Within DFT (r2SCAN), BaIrGe3 [I4mm] is found to have a ρ(300 K) of 28 micro-ohm cm.
Ca2MgAl3 [R-3m] was studied in DFT (r2SCAN), where its ρ(300 K) equals 13 micro-ohm cm.
Within DFT (r2SCAN), Ti3ZrC2S2 [No. 156] is found to have a ρ(300 K) of 18 micro-ohm cm.
CaPd2Zn2 intermetallic [No. 139] was studied in DFT (PBEsol), where its ρ(300 K) equals 10 micro-ohm cm.